Calculated properties

## orthorhombic ordered Cs$_{0.5}$Li$_{0.5}$I (space group Immm)
HSE06 results
calculated band gap: 4.86 eV

## monoclinic LaTaO4 (space group P21/c)
HSE06 results
calculated widest gap near the Fermi level: 4.978 eV
calculated gap between filled and empty levels: 4.978 eV

## BaCaAs2 (space group P-6m2)
PBEsol results
lowest optical phonon at the zone centre (negative if imaginary): 93.42 cm⁻¹

## Mg8Au3Sn2 (space group Cmmm), (010) surface, 20.5 Å film
r2SCAN results
density of states within about 0.2 eV of the Fermi level: 0.409 states/eV per atom